Computed values

With HSE06 hybrid DFT, we obtain for F on N's site in a stack of orthorhombic Hf0.5Zr0.5O2 between TiN(111) electrodes with 5.6 more O per nm² (1.0 Å inside the electrode from interface 1, at a site bonded to 6 Ti, 6.3×10¹³ per cm²) (remark: one site in one model; run without spin) a Bader charge of the F atom of -0.91 e.

Calculations on F at an interstitial site in ferroelectric LiTaO$_{3}$ (R3c, rhombohedral) with r2SCAN meta-GGA yield a Bader charge of the F atom (defect charge -1) of -0.79 e.

With r2SCAN meta-GGA, we obtain for F at an interstitial site in alpha-Ge a Bader charge of the F atom (defect charge +1) of -0.79 e and a Bader charge of the F atom (defect charge -1) of -0.84 e.

Calculations on a F-on-Te substitution in zinc telluride (ZnTe) (F-43m, cubic) with r2SCAN+rVV10 yield a Bader charge of the F atom (defect charge +1) of -0.79 e and a Bader charge of the F atom (defect charge -1) of -0.82 e.

Calculations on interstitial F in Dy2O3 (Ia-3) with r2SCAN meta-GGA yield a Bader charge of the F atom (defect charge -1) of -0.83 e.

Calculations on interstitial F in α-quartz SiO2 (P3221) with r2SCAN meta-GGA yield a Bader charge of the F atom (defect charge 0) of -0.83 e and a Bader charge of the F atom (defect charge -1) of -0.89 e.

Calculations on a F-on-O substitution in alpha-Ga$_{2}$O$_{3}$ (R-3c, rhombohedral) with r2SCAN meta-GGA yield a Bader charge of the F atom (defect charge +1) of -0.81 e.

With DFT (PBEsol), we obtain for F_i in an a-HfO$_{2}$ stack between TiN(001) electrodes with 5.2 O/nm² in excess (within the electrode, d = 2.3 Å from interface 1, 8.6×10¹³ cm^-2) (remark: one site in one model; the defect moves or rebonds away from this site; only metastable here) a Bader charge of the F atom of -0.85 e.

Calculations on a F-on-O substitution in monoclinic ZrO$_{2}$ (P2$_{1}$/c, monoclinic) (4e Wyckoff site with mixed coordination by zirconium (3) and oxygen (1), ⟨d⟩ = 2.21 Å over all neighbours) with r2SCAN meta-GGA yield a Bader charge of the F atom (defect charge +1) of -0.80 e.

With r2SCAN meta-GGA, we obtain for a F-on-O substitution in wurtzite ZnO a Bader charge of the F atom (defect charge +1) of -0.80 e.

Calculations on F at an interstitial site in lead zirconium titanium oxide (Pb$_{2}$ZrTiO$_{6}$) (R3m, rhombohedral) with r2SCAN meta-GGA (remark: the guest may have taken a host atom's site) yield a Bader charge of the F atom (defect charge +1) of -0.82 e.

With r2SCAN+rVV10, we obtain for F at an interstitial site in wurtzite CdSe a Bader charge of the F atom (defect charge +1) of -0.66 e and a Bader charge of the F atom (defect charge -1) of -0.82 e.

Calculations on F at an interstitial site in C-type Sc$_{2}$O$_{3}$ with r2SCAN meta-GGA (remark: this charge state isn't settled) yield a Bader charge of the F atom (defect charge -1) of -0.80 e.

With r2SCAN+rVV10, we obtain for interstitial F in alpha-GeSe (Pnma) a Bader charge of the F atom (defect charge +1) of -0.75 e and a Bader charge of the F atom (defect charge -1) of -0.77 e.

Calculations on F on Se's site in monoclinic As2Se3 (P21/c) (on the 4e site with 2 As neighbours at a mean 2.41 Å) with r2SCAN+rVV10 yield a Bader charge of the F atom (defect charge +1) of -0.70 e, a Bader charge of the F atom (defect charge 0) of -0.71 e and a Bader charge of the F atom (defect charge -1) of -0.72 e.

Calculations on F at an interstitial site in B-Ta$_{2}$O$_{5}$ (C2/c, monoclinic) with r2SCAN meta-GGA (remark: the guest may have taken a host atom's site) yield a Bader charge of the F atom (defect charge +3) of -0.73 e, a Bader charge of the F atom (defect charge +2) of -0.73 e and a Bader charge of the F atom (defect charge +1) of -0.73 e.

With r2SCAN+rVV10, we obtain for a F-on-S substitution in molybdenite (MoS$_{2}$) (P6$_{3}$/mmc, hexagonal) a Bader charge of the F atom (defect charge +1) of -0.70 e, a Bader charge of the F atom (defect charge 0) of -0.72 e and a Bader charge of the F atom (defect charge -1) of -0.73 e.

With DFT (PBEsol), we obtain for interstitial F in a metal/insulator/metal stack of amorphous SiO$_{2}$ between Mo(110) electrodes, with 1.8 more O per nm² (within the electrode, d = 2.8 Å from interface 1, 8.9×10¹³ cm^-2) (remark: one site in one model) a Bader charge of the F atom of -0.81 e.

With r2SCAN meta-GGA, we obtain for F at an interstitial site in rutile SnO$_{2}$ a Bader charge of the F atom (defect charge -1) of -0.83 e.

With HSE06 hybrid DFT, we obtain for F_P in free-standing monolayer phosphorene (remark: such sites, shapes and spins missed their lab check) a Bader charge of the F atom (charge -1) of -0.85 e.

Calculations on a F-on-S substitution in zinc-blende CdS (F-43m, cubic) with r2SCAN meta-GGA yield a Bader charge of the F atom (defect charge +1) of -0.79 e.